formula & space group & method & remark & ΔH$_{mix}$ relative to YSc$_3$N$_4$ (Cmmm) and YAl$_3$N$_4$ (Cmmm) [meV/atom] \\
\hline
orthorhombic Al$_2$N$_4$ScY & Cmmm & TPSS & doubtful: it includes the strain energy of another functional's geometry & 170.1 \\